GeMg2O6Ti (No. 146)
functional: SCAN
CBM effective mass: 1.51 mₑ

wurtzite MgTe (P63mc), +1.5% biaxial strain in the (0001) plane, other dimensions held
functional: PBE
CBM effective mass: 0.17 mₑ

SSeW (No. 8), under uniaxial strain of +3% in the [010] direction, other dimensions fixed
functional: PBE+D3(BJ)
CBM effective mass: 0.50 mₑ

lithium copper chloride (LiCuCl2) (No. 166), at p = 3 GPa
functional: PW91
CBM effective mass: 0.39 mₑ

lanthanum scandium aluminum oxide (LaScAl2O6) (No. 225)
functional: PBE
CBM effective mass: 0.75 mₑ

scandium silver selenide (ScAgSe2) (No. 160), fixed ScAgS2 cell
functional: PBEsol
remark: doubtful: the gap is so narrow that the bands may be inverted
CBM effective mass: 0.50 mₑ

Pb2SSe (No. 25)
functional: GLLB-SC
remark: doubtful
CBM effective mass: 0.19 mₑ

germanium difluoride (GeF2) (No. 62), (001) plane strained biaxially by +0.75%
functional: revPBE+D3(BJ)
CBM effective mass: 1.05 mₑ

antifluorite magnesium stannide, at p = 3 GPa
functional: r2SCAN
remark: doubtful: the gap is so narrow that the bands may be inverted
CBM effective mass: 0.23 mₑ
measured: Mg2Sn (antifluorite, Fm-3m) at ambient pressure: electron mass = 0.37 m_e (density-of-states)

NaAgCl2 (P3m1)
functional: PBEsol
CBM effective mass: 0.38 mₑ

Al4AsP3 (No. 160), under +2.25% shear between [1-100] and [0001]
functional: PBE
CBM effective mass: 0.33 mₑ

tungsten molybdenum telluride (WMoTe4) (No. 187)
functional: r2SCAN+rVV10
CBM effective mass: 0.48 mₑ

AsGa3PSb (No. 44), under uniaxial strain of +1.2% in the [001] direction
functional: GLLB-SC
CBM effective mass: 0.05 mₑ

yttrium scandium gallium nitride (YSc3GaN5) (No. 160)
functional: PBEsol
remark: doubtful: the gap is so narrow that the bands may be inverted
CBM effective mass: 0.29 mₑ

Sn2SbPCl2, sheet, on the lattice of Sn2AsPCl2
functional: r2SCAN
remark: doubtful
CBM effective mass: 0.32 mₑ

MoSeTe (No. 187)
functional: GLLB-SC
CBM effective mass: 0.68 mₑ